First-principles data

r2SCAN run on GdPd2Al3 (P6/mmm) finished: largest atomic moment = 7.11 μB, magnetisation = 0.00 T, size of the spin polarisation at Fermi level = 0.0 %, lead of parallel spins over the best other order = -4 meV per magnetic atom